First-principles data

C_O–Ca_Hf in monoclinic HfO2 [#14] (charge 0, spin 1, on the O site with 3 Hf at a mean 2.08 Å, about C1 symmetry, nucleus: O with 1 C at 1.33 Å, 2 Hf at 2.11 to 2.80 Å and 1 Ca at 2.25 Å, 1.33 Å from the atom with the most spin) was studied in PBEsol on HSE06 geometries, where its isotropic hyperfine interaction with the oxygen-17 nucleus equals -3.71 MHz, its ¹⁷O dipolar hyperfine coupling T (A∥ = a_iso + 2T) equals 11.3 MHz, its CQ(¹⁷O) equals -5.59 MHz and its integrated spin magnetization in the atom's Voronoi volume equals 0.280 electrons.

Mg_Al–H_i in theta-Al2O3 (charge +1, spin 1/2, on the Al site with 6 O at a mean 1.93 Å, about C1 symmetry, nucleus: O with 3 Al at 1.76 to 1.90 Å, 2.94 Å from the atom with the most spin) was studied in r2SCAN on HSE06 geometries (remark: HSE06, which gave the structure, may spread the hole too far; in a test radical the isotropic part was over 25% off the all-electron value), where its isotropic hyperfine interaction with the oxygen-17 nucleus equals -10.3 MHz and its ¹⁷O dipolar hyperfine coupling T (A∥ = a_iso + 2T) equals -10.5 MHz.

Sc at the Cu/TiN coincidence phase boundary with (111) planes facing each other and N-terminated TiN (one impurity atom per 0.66 nm², near-coincidence match of 4:3 surface cells, in-plane rotation 30°, misfit accommodated by straining TiN -2.4% and -2.4%) was studied in DFT (r2SCAN) (remark: not checked against measurements; an idealized interface, with no sites tried inside the TiN; the two sides sheared, so it depends on the coverage), where its min E_seg vs. substitutional solute in bulk Cu (E_seg < 0: segregation favored) equals -2.46 eV.

Al_Si–Si_i in Si (M_tot = 1 μ_B at q = +2, M_tot = 0 μ_B at q = +1) was studied in HSE06 + one-dimensional multiphonon theory (remark: it has rearranged away from the named sites; other routes probably dominate; such values missed their lab check badly, and real capture can be far faster), where its direct multiphonon hole capture cross-section at 300 K, charge state +1 equals 3.6e-24 cm², its direct multiphonon hole capture cross-section at 450 K, charge state +1 equals 1.4e-23 cm², its hole trapping coefficient at 300 K via direct multiphonon emission, trap charge state +1 prior to capture equals 5.6e-17 cm³/s and its apparent activation energy Eσ for hole capture at charge +1, from the cross-section near 300 K equals 0.08 eV.

An ordered substitutional alloy with P occupying 1/16 of the Ru sites in Ru [#194] (neutral Ru15P cell of symmetry Pm, in tension along [0001], other stresses relaxed) was studied in DFT (r2SCAN) (remark: run without spin, though a magnetic state lies lower at the highest stress; the cell distorts with no load, and only one orientation of that was followed), where its lateral strain ε_lat normal to the plane containing the load axis and [2-1-10] at 10.6% longitudinal tensile strain equals -1.9 %, its lateral strain ε_lat normal to the plane containing the load axis and [2-1-10] at 11.2% longitudinal tensile strain equals -2.1 % and its lateral strain ε_lat normal to the plane containing the load axis and [2-1-10] at 12.5% longitudinal tensile strain equals -2.3 %.

Within HSE06-D3(BJ)//r2SCAN+rVV10, the reaction O-Ti(OEt)3* + H2O → O-Ti(OH)(OEt)2* + EtOH (co-reactant's ligand exchange; following O-H* + Ti(OEt)4 → O-Ti(OEt)3* + EtOH; the grafted Ti is bonded to one O of the surface) on α-cristobalite SiO2(101) at a hydroxyl coverage of 4.9 nm⁻² (one OH per silanol Si) (A_cell = 1.63 nm²) is found to have a computed band gap of the thin slab before the reaction step (surface states included) of 5.83 eV, a slab HOMO energy vs. vacuum before reaction of -7.62 eV, an energy of the slab's lowest unoccupied state relative to the vacuum level before reaction of -1.79 eV, a computed thin-slab band gap with surface states for the activated complex of 5.71 eV, a computed thin-slab Eg including surface states after reaction and desorption of any gaseous byproduct of 6.32 eV and an energy of the slab's highest occupied state with respect to vacuum after reaction and desorption of any gaseous byproduct of -8.02 eV.

Within DD-PBE0 on HSE06 geometries, As_Ga–Te_As in AsGa (charge 0, spin 1/2, about C3v symmetry, nucleus: As with 3 As at 2.51 Å, part of the defect and with the most spin) is found to have a CQ(⁷⁵As) of -199 MHz and an integrated spin magnetization in the atom's Voronoi volume of 0.319 electrons.

Within DD-PBE0 on HSE06 geometries, P_Si–P_Si in tetragonal HfO4Si [#141] (charge +1, spin 1/2, about C1 symmetry, nucleus: O with 1 P at 1.68 Å and 2 Hf at 2.11 to 2.19 Å, 1.68 Å from the atom with the most spin) (remark: this charge is never the stable one) is found to have an isotropic hyperfine interaction with the oxygen-17 nucleus of -153 MHz, a ¹⁷O dipolar hyperfine coupling T (A∥ = a_iso + 2T) of -27.8 MHz, a CQ(¹⁷O) of -4.26 MHz and an integrated spin magnetization in the atom's Voronoi volume of 0.174 electrons.